We ran PET-MAD-S 1.6 (machine-learned potential) on TaNb5Si2 (space group P-4m2) and found that its transverse sound velocity v_t of the polycrystalline aggregate is 2.790 km s⁻¹ and its Debye temperature from elastic constants is 362.5 K.

We ran MACE-MPA-0 (machine-learned potential) on Cu2ScGaS4 (space group I-4) (remark: without LO-TO splitting) and found that its highest phonon wavenumber at q = 0 (without LO–TO splitting) is 333 cm-1.

We ran r²SCAN on Mg5HgSe4Te2 (space group P3m1) (remark: without LO-TO splitting) and found that its highest phonon wavenumber at q = 0 (without LO–TO splitting) is 321 cm-1.

We ran GGA-PBEsol on CuHg2GaS4 (space group I-4) and found that its G_VRH is 24.07 GPa, its Hill Young's modulus E_H is 64.95 GPa, its elastic tensor component C11 is 92.70 GPa, its elastic tensor component C12 is 63.62 GPa, its elastic tensor component C13 is 61.88 GPa and its elastic tensor component C33 is 86.56 GPa.

When Zr6CN5 (space group P-31m) (constrained to the Nb6CN5 lattice) is calculated with GGA-PBEsol, the density of states within about 0.4 eV of the Fermi energy is 0.280 states/eV per atom.

When TiSnO4 (space group I41md) is calculated with r2SCAN+D3(BJ)-ATM, the static dielectric constant ε_0 is 82.7.

We ran PET-OMAD-S (machine-learned potential) on InAl5As3Sb3 (space group P3m1) (ε_biax = -1.5% in the (11-20) plane) and found that its strain energy per atom is 4.240 meV per atom and its average in-plane stress (tensile positive) is -1.701 GPa.

When NaLiSn2Cl6 (space group R3) is calculated with r²SCAN (remark: without LO-TO splitting), the highest phonon wavenumber at q = 0 (without LO–TO splitting) is 274 cm-1.